We ran transition-state theory on ωB97M-V//r2SCAN+rVV10 on the reaction O-H* + AlH3(NMe3) → O-AlH2(NMe3)* + H2 (AlH3(NMe3) = trihydrido(trimethylamine)aluminium) on a-SiO₂ slab with 4.1 surface OH per nm² (surface cell area 1.45 nm², p = 10 Pa) (remark: r2SCAN+rVV10 missed its lab check on sticking probabilities; one patch of a glass that a learned potential made; the slab has a lower form) and found that its log10 of the net rate per site in s⁻¹ at 150 °C, ignoring competing reactions is 4.4, its log10 of the net rate per site in s⁻¹ at 250 °C, ignoring competing reactions is 4.2, its log10 of the net rate per site in s⁻¹ at 350 °C, ignoring competing reactions is 3.6 and its log10 of the net rate per site in s⁻¹ at 450 °C, ignoring competing reactions is 3.1.

We ran transition-state theory on HSE06-D3(BJ)//r2SCAN+rVV10 on the reaction [C6H5O3P]H* + HfCl4 → [C6H5O3P]HfCl3* + HCl at a full inhibitor layer of phenylphosphonic acid (bound by PhPO3H2 + OH* → PC6H5O3* + H* + H2O; 3.3 per nm²), less one molecule per cell, on a-HfO₂ slab with 6.7 surface OH per nm² (surface cell area 1.19 nm², p = 10 Pa) (remark: not checked against measurements; one patch of a glass that a learned potential made; with estimated vibrations) and found that its log10 of the net rate per site in s⁻¹ at 150 °C, ignoring competing reactions is 4.1, its log10 of the net rate per site in s⁻¹ at 250 °C, ignoring competing reactions is 4.1 and its log10 of the net rate per site in s⁻¹ at 350 °C, ignoring competing reactions is 4.1.